Within r²SCAN shifted to the HSE06 gap, monoclinic Cu1 S2 Sc1 (space group C2/m) is found to have a n(0) of 2.79, an electronic dielectric constant of 7.78, a refractive index at a wavelength of 589 nm of 3.25, a zero-frequency electronic birefringence Δn(0) of 0.190, a refractive-index anisotropy at 589 nm of 0.284 and an energy at which direct absorption first reaches 1 per micrometre of 2.23 eV. monoclinic Cs5 H3 I2 (space group C2/m) was studied in r²SCAN+rVV10 shifted to the HSE06 gap, where its n(0) equals 1.69, its electronic dielectric constant equals 2.86, its refractive index at a wavelength of 589 nm equals 1.73, its zero-frequency electronic birefringence Δn(0) equals 0.008, its refractive-index anisotropy at 589 nm equals 0.009 and its reciprocal dispersive power equals 22. monoclinic CdCl₂·2H₂O (space group C2/m) was studied in r²SCAN+rVV10 shifted to the HSE06 gap, where its n(0) equals 1.66, its electronic dielectric constant equals 2.77, its refractive index at a wavelength of 589 nm equals 1.68, its zero-frequency electronic birefringence Δn(0) equals 0.090, its refractive-index anisotropy at 589 nm equals 0.096 and its reciprocal dispersive power equals 47. Within r²SCAN+rVV10 shifted to the HSE06 gap, C12H8Br2CoN4 (space group P-1) is found to have a n(0) of 1.81, an electronic dielectric constant of 3.27, a refractive index at a wavelength of 589 nm of 1.85, a zero-frequency electronic birefringence Δn(0) of 0.294, a refractive-index anisotropy at 589 nm of 0.320 and a reciprocal dispersive power of 23.